Formula & Space group & Functional & Remark & Result \\
\hline
diplatinum silicide & I4/mmm & PBEsol on rescaled r2SCAN geometries & not checked against measurements & area-normalized bulk ballistic conductance G$_{bal}$/A along [11-1] at room temperature 0.813 ×10¹⁵ S/m² \\
purple gold & Fm-3m & RPBE on rescaled r2SCAN geometries & not checked against measurements & area-normalized bulk ballistic conductance G$_{bal}$/A along [001] at room temperature 0.727 ×10¹⁵ S/m² \\
Ni2Al3 & P-3m1 & PBEsol on rescaled r2SCAN geometries & not checked against measurements & area-normalized bulk ballistic conductance G$_{bal}$/A along [1-100] at room temperature 0.605 ×10¹⁵ S/m² \\
AlOs & Pm-3m & DFT-r2SCAN & not checked against measurements & area-normalized bulk ballistic conductance G$_{bal}$/A along [010] at room temperature 1.26 ×10¹⁵ S/m² \\